DFT results

Within RPBE, Cl diffusion along the Σ3(111)[1-10] symmetric tilt GB in fcc Ir (remark: the same calculation in r2SCAN missed its lab check) is found to have a segregation energy relative to the most stable site in bulk Ir (negative = favourable) of -0.56 eV.